First-principles data

When the initial uptake of tricarbonyl(trimethylenemethane)ruthenium after the inhibitor butanal (100 Pa; a full layer wherever it stays) on pair of bare Ru(0001) and, as its reference, amorphous TiO2 with 4.1 OH/nm² (10 Pa precursor partial pressure) is calculated with transition-state theory on r²SCAN+rVV10 (no better than guessing on published processes) (remark: this method missed its lab check on sticking probabilities; first steps on ideal surfaces, not a film's selectivity; one patch of a glass that a learned potential made; the limits are for a further step that takes 1 s or no time; this approach missed its lab check on selectivity; uptake on Ru(0001) may be too high; uptake on TiO2 is rough), the lower limit of log10 of the uptake rate on Ru(0001) over that on TiO2 (350 °C) is -1.3 and the upper limit of log10 of the uptake rate on Ru(0001) over that on TiO2 (350 °C) is 0.5.